Calculated properties

With PBEsol, we obtain for tetragonal ZrO2 (P42/nmc) whose cation sites are 6.25% Gd and 6.25% Ga and whose O sites are 3.12% vacant for charge compensation (zero external stress, random alloy modelled by one Zr28Gd2Ga2O62 SQS) (remark: the same calculation in r2SCAN+rVV10 missed its lab check) an εr^S (static, mean) of 33.3, a smallest principal value of εr^S (static) of 29.4, an intermediate principal static dielectric constant at constant strain of 31.1 and a highest principal component of the static clamped-strain permittivity of 39.3.
With r2SCAN, we obtain for monoclinic (P21/c) HfO2 with Mg on 3.12% of the cation sites and compensating vacancies on 1.56% of the O sites (clamped to the polar phase's (001) plane at -1% biaxial strain, in its own lowest orientation, one quasi-random Hf31MgO63 cell) (remark: not checked against measurements) an εr^S (static, mean) of 16.9, an out-of-plane static permittivity at fixed strain, long axis along the film normal and twofold axis in plane of 14.6, an average high-frequency dielectric constant ε∞ of 4.51, a smallest principal value of εr^S (static) of 14.2, an intermediate principal static dielectric constant at constant strain of 18.0 and a highest principal component of the static clamped-strain permittivity of 18.5.
Calculations on monoclinic (P21/c) Hf0.5Zr0.5O2 with Y on 12.5% of the cation sites and compensating vacancies on 3.12% of the O sites (stress-free, one quasi-random Hf14Zr14Y4O62 cell) with PBEsol yield an εr^S (static, mean) of 19.0, a smallest principal value of εr^S (static) of 16.4, an intermediate principal static dielectric constant at constant strain of 19.4 and a highest principal component of the static clamped-strain permittivity of 21.2.
Calculations on Al-doped, O-deficient Pca2_1 Hf0.5Zr0.5O2 with Al on 6.25% of cation sites and O vacancies on 1.56% (charge-compensating) plus 1.56% (uncompensated) of the O sites (zero external stress, random alloy modelled by one Hf15Zr15Al2O62 SQS) with HSE06 (remark: not checked against measurements) yield an εr^S (static, mean) of 23.7, an average high-frequency dielectric constant ε∞ of 4.62, an ε11^S (static, a = long axis) of 20.0, a b-axis static k value at fixed strain of 24.8 and a static dielectric constant along the polar c axis at fixed strain of 26.2.
Calculations on Hf0.5Zr0.5O2:Y (Pca2₁, 6.25% cation-site substitution, 1.56% of O sites vacant for charge balance) ((111) film, in-plane biaxial strain +2%, a single quasi-random Hf15Zr15Y2O63 configuration) with LDA (remark: not checked against measurements) yield an εr^S (static, mean) of 26.0, an out-of-plane static relative permittivity of the film, strain-clamped of 25.0, an average high-frequency dielectric constant ε∞ of 5.23, an ε11^S (static, a = long axis) of 21.4, a b-axis static k value at fixed strain of 27.3 and a static dielectric constant along the polar c axis at fixed strain of 29.2.
Calculations on ZrO2:Sr (Pca2₁, 6.25% cation-site substitution, 3.12% of O sites vacant for charge balance) ((111) film, in-plane biaxial strain -2%, a single quasi-random Zr30Sr2O62 configuration) with LDA (remark: not checked against measurements; the polar phase is strongly distorted) yield an εr^S (static, mean) of 28.6, an out-of-plane static relative permittivity of the film, strain-clamped of 32.1, an average high-frequency dielectric constant ε∞ of 5.36, an ε11^S (static, a = long axis) of 23.1, a b-axis static k value at fixed strain of 27.8 and a static dielectric constant along the polar c axis at fixed strain of 34.8.
With r2SCAN, we obtain for Si-doped monoclinic Hf0.5Zr0.5O2 (P21/c) with 6.25% of cation sites doped and uncompensated O vacancies on 1.56% of O sites (zero external stress, random alloy modelled by one Hf15Zr15Si2O63 SQS) (remark: not checked against measurements) an εr^S (static, mean) of 18.8, an average high-frequency dielectric constant ε∞ of 4.71, a smallest principal value of εr^S (static) of 15.9, an intermediate principal static dielectric constant at constant strain of 19.0 and a highest principal component of the static clamped-strain permittivity of 21.4.
With PBEsol, we obtain for polar orthorhombic (Pca21) ZrO2 with Al on 3.12% of the cation sites, Ga on 3.12% of the cation sites and compensating vacancies on 1.56% of the O sites (stress-free, one quasi-random Zr30AlGaO63 cell) an εr^S (static, mean) of 30.0, an ε11^S (static, a = long axis) of 22.8, a b-axis static k value at fixed strain of 29.6 and a static dielectric constant along the polar c axis at fixed strain of 37.5.
Calculations on vacancy-compensated La-doped Hf0.5Zr0.5O2 (monoclinic, P21/c) with 12.5% La on cation sites and 3.12% vacancies on O sites (in-plane cell vectors of the polar phase's (111) plane scaled by +2% biaxial strain, own orientation of lowest energy, one special quasi-random Hf14Zr14La4O62 cell) with PBEsol (remark: not checked against measurements) yield an εr^S (static, mean) of 21.9, an ε⊥ at constant strain (long axis ≈55°, twofold axis ≈55° to the film normal, normal within the obtuse monoclinic angle) of 22.0, an average high-frequency dielectric constant ε∞ of 5.17, a smallest principal value of εr^S (static) of 19.3, an intermediate principal static dielectric constant at constant strain of 22.4 and a highest principal component of the static clamped-strain permittivity of 24.1.
With LDA, we obtain for Hf0.5Zr0.5O2:La (Pca2₁, 6.25% cation-site substitution, 1.56% of O sites vacant for charge balance) ((001) film, in-plane biaxial strain -2%, a single quasi-random Hf15Zr15La2O63 configuration) (remark: not checked against measurements) an εr^S (static, mean) of 23.0, an out-of-plane static relative permittivity of the film, strain-clamped of 26.0, an average high-frequency dielectric constant ε∞ of 5.31, an ε11^S (static, a = long axis) of 19.7, a b-axis static k value at fixed strain of 23.4 and a static dielectric constant along the polar c axis at fixed strain of 26.0.
Calculations on tetragonal ZrO2 (P42/nmc) whose cation sites are 6.25% Y and 3.12% Ge and whose O sites are 1.56% vacant for charge compensation (zero external stress, random alloy modelled by one Zr29Y2GeO63 SQS) with HSE06 (remark: the same calculation in r2SCAN+rVV10 missed its lab check) yield an εr^S (static, mean) of 35.5, a smallest principal value of εr^S (static) of 21.4, an intermediate principal static dielectric constant at constant strain of 41.1 and a highest principal component of the static clamped-strain permittivity of 43.9.
Calculations on tetragonal (P42/nmc) ZrO2:La with La at a cation-site fraction of 6.25% and compensating V_O at an O-site fraction of 1.56% (in-plane cell vectors of the polar phase's (111) plane scaled by +3% biaxial strain, own orientation of lowest energy, one special quasi-random Zr30La2O63 cell) with LDA (remark: the same calculation in r2SCAN+rVV10 missed its lab check; the tetragonal cell is distorted, and is tetragonal only on average; linear only in small fields) yield an εr^S (static, mean) of 40.0, a clamped out-of-plane static dielectric constant, with the fourfold axis tilted about 55° from the normal of 24.0, a smallest principal value of εr^S (static) of 21.5, an intermediate principal static dielectric constant at constant strain of 29.5 and a highest principal component of the static clamped-strain permittivity of 69.1.